Calculated properties

BaZnNiF7 [P21/c]; r2SCAN+U; average Bader charge of Ba: 1.77 e; average Bader charge of Zn: 1.53 e; average Bader charge of Ni: 1.74 e; average Bader charge of F: -0.72 e
hexagonal PtScP [P6̄2m]; r²SCAN; Re ε_r at 633 nm wavelength: 9.7; Im(ε) at 633 nm: 17